Simulation summary

A bismuth-for-silicon substitution in zincblende GeSi (space group F$\bar{4}$3m) (ordered host, defect in charge state +1) was studied in PBEsol (remark: from a small supercell, whose images affect the defect strongly), where its distance between Bi and its 4 nearest Ge neighbours equals 2.68 Å and its stretching force constant between bismuth and each of its 4 nearest germanium atoms equals 6.7 eV/Å².